Simulation summary

PtPb3SeTe3 [R3m] / TASK / density of states N(E) averaged over approximately EF ± 0.2 eV: 0.388 states/eV per atom
Mg4As2O [I4/mmm] / HSE06 hybrid DFT / calculated smallest valence-to-conduction band gap at the same k-point: 2.216 eV
HfZrCN [Pmn21] / DFT (PBEsol) / bulk modulus K: 232 GPa
GeHf3O8 [P2/m] / DFT (PBEsol) (remark: without LO-TO splitting) / highest optical phonon frequency at Γ: 799 cm-1
MgTiRu2 [P4/mmm], on the lattice of MgVRu2 / rSCAN / density of states N(E) averaged over approximately EF ± 0.2 eV: 0.867 states/eV per atom / average electron speed at the Fermi level: 4.211 10⁵ m/s
Pr2Ti2O5S2 [I4/mmm] / MACE-MPA-0 (machine-learned potential) / atomic volume: 16.2 A^3/atom
K2Na2Cu4Te3Se [Cm] / HSE06 hybrid DFT / highest Gamma-point phonon wavenumber of the calculated cell: 199.7 cm-1 / enthalpy of mixing ΔH_mix from the P-3m1 end members KNaCu2Te2 and KNaCu2Se2: 9.732 meV/atom
Pb3Sn2S2Se3 [R3m] / r2SCAN meta-GGA / unit-cell edge length a: 4.266 Å / length of lattice vector c: 52.28 Å / density ρ: 7.014 g/cm3 / ⟨dNN⟩: 2.986 Å / shortest Se–X distance (X in the first shell): 2.998 Å / first-shell Se bond distance (max.): 3.090 Å